[GGA-PBEsol] W2Co3Ag3 (Amm2): N(E) within ~0.2 eV of EF = 1.016 states/eV per atom
[rev-vdW-DF2] MoNb₂Te₆ (C2/m, no. 12), -1% biaxial strain in the (100) plane: volume per atom = 26 Å^3/atom
[HSE] Mg₅PbSe₆ (C2/m, no. 12): calculated smallest valence-to-conduction band gap at the same k-point = 3.193 eV
[PET-MAD-S 1.6 (machine-learned potential)] Nb3B4 (Immm), +2.4% biaxial strain in the (010) plane, other dimensions held: E(ε) − E(0) = 21.12 meV per atom, average in-plane stress (σxx + σyy)/2 (tensile > 0) = 13.19 GPa
[SCAN] Ag₂GeS₄Sr (Pmn2₁, no. 31): hole effective mass (harmonic mean over directions) = 0.964 m₀
[r²SCAN] Cu₉NiPt₂ (Cmmm, no. 65), +1.5% biaxial strain in the (001) plane: calculated bandgap energy = 0.0 eV
[r²SCAN] perovskite-type O₃RbTa, on the lattice of KTaO3: me* = 0.41 m₀
[SCAN] AlCo₃ (Pm3̄m, no. 221), +3% biaxial strain in the (001) plane: N(E) within ~0.2 eV of EF = 0.472 states/eV per atom, ⟨vF⟩ = 4.476 10⁵ m/s, spin polarisation in the vicinity of the Fermi level = -38.69 %, maximum local spin moment = 1.899 μ_B, E(ε) − E(0) = 5.356 meV per atom, average in-plane stress (σxx + σyy)/2 (tensile > 0) = -17.85 GPa